Computed values

r2SCAN gives tetragonal CdHf (P4/nmm) a field gradient Vzz (Hf) of -1.95 ×10²¹ V/m², a field gradient's asymmetry (Hf) of 0.00, a quadrupole coupling size (Hf) of 159 MHz, a highest NQR line (Hf) of 34.0 MHz, a field gradient Vzz (Cd) of -6.73 ×10²¹ V/m² and a field gradient's asymmetry (Cd) of 0.00.
r2SCAN+U gives triclinic AgCuO₈Se₂ (P-1) a field gradient Vzz (Se) of 0.83 ×10²¹ V/m² and a field gradient's asymmetry (Se) of 0.81.
r2SCAN gives orthorhombic Al₄LaNi (Cmcm) a field gradient Vzz (La) of 8.86 ×10²¹ V/m², a field gradient's asymmetry (La) of 0.64, a quadrupole coupling size (La) of 44.1 MHz, a highest NQR line (La) of 9.05 MHz, a field gradient Vzz (Ni) of -1.36 ×10²¹ V/m² and a field gradient's asymmetry (Ni) of 0.79.
r2SCAN+rVV10 gives triclinic CH₈N₁₀ (P-1) a field gradient Vzz (C) of 2.58 ×10²¹ V/m² and a field gradient's asymmetry (C) of 0.07.